When the reaction O-Hf(C5H5)(NMe2)2* + O3 → O-Hf(C5H5)(NMe2)(NMeCH2-OOOH)* (oxidant's insertion; following O-H* + HfCp(NMe2)3 → O-Hf(C5H5)(NMe2)2* + HNMe2; the grafted Hf is bonded to one O of the surface) on hydroxylated α-cristobalite SiO2(101) with 4.9 single silanols per nm² (surface cell area 1.63 nm²) is calculated with r²SCAN+rVV10, the d(C–O) at the TS (bond formed) is 3.41 angstrom, the d(H–O) at the TS (bond formed) is 1.39 angstrom, the d(C–H) at the TS (bond cleaved) is 1.22 angstrom and the minimum possible magnitude of the imaginary frequency at the saddle point is 228 cm⁻¹.